| formula | space group | experiment | functional | result |
|---|---|---|---|---|
| YB6 | Pm-3m, No. 221 | - | r2SCAN | atomic volume 9.8 Å3/atom |
| CdO | Fm-3m | bulk modulus = 148 GPa (halite, static compression) | MACE-MPA-0 (machine-learned potential) | B_0 123 GPa |